Simulation summary

| compound | space group | functional | remark | top zone-centre optical mode [1/cm] |
|---|---|---|---|---|
| Ag2BiSbS4 | C2/m | PET-OMat-S+D3(BJ) (machine-learned potential) | without LO-TO splitting | 257 |